Hf2TaIr (P4/mmm), Pt incorporated on the Ir sublattice (Pt_Ir), 1/8 substitution by HSE06 hybrid DFT => ΔE_sub -0.2 eV
CdZn2Se2Te (Cm), Cl incorporated on the Se sublattice (Cl_Se) (next to 4 Zn), 1/12 substitution by HSE06 hybrid DFT => theoretical largest gap near EF 1.676 eV, theoretical gap between the highest occupied and lowest unoccupied levels 0.000 eV
MgRuO4 (P2/c), (001)-oriented surface, t_film = 10.1 Å by HSE06 hybrid DFT (remark: doubtful) => EA 6.1 eV
Ag2GeS2Se (Cmc21), (100) surface, 17.7 Å film by HSE06 hybrid DFT => theoretical E_gap 1.8 eV
Y2Cu7Al (P-4m2), neutral Cu vacancy (V_Cu) (site 2 of 5), relative to the pure elements, supercell of 40 atoms by SOGGA11 (remark: doubtful: it includes the strain energy of another functional's geometry) => formation energy E_f 0.5 eV
KLi2SbSe4 (I-42m), Bi substituting for Se, 1 in 16 by rSCAN => theoretical largest gap near EF 1.028 eV, theoretical gap between the highest occupied and lowest unoccupied levels 0.000 eV
MnSbS2Cl (Pnma), (010)-oriented surface, t_film = 3.8 Å by HSE06 hybrid DFT (remark: not the ground state) => highest spin moment of any atom 4.469 μ_B
FeAuSb4 (P21/c) by DFT (PBEsol) => near-Fermi-level density of states (DOS, window half-width ≈ 0.4 eV) 0.629 states/eV per atom
Ta2NbN3 (P63/mmc) by vdW-DF-cx => near-Fermi-level density of states (DOS, window half-width ≈ 0.4 eV) 0.275 states/eV per atom
RbAu2AsS4 (I222), (001)-oriented surface, t_film = 8.6 Å by vdW-DF-C09 => EA 3.8 eV
hexagonal β-CuCNS, Rh incorporated on the Cu sublattice (Rh_Cu), 25% Rh substitution by PBEsol+U (remark: doubtful) => total spin moment per cell 0.250 μ_B, highest spin moment of any atom 0.147 μ_B
Sr2MgS3 (P-3m1), (10-10) surface, 3.5 Å film by r²SCAN+D3(BJ) => E_vac − E_VBM 3.7 eV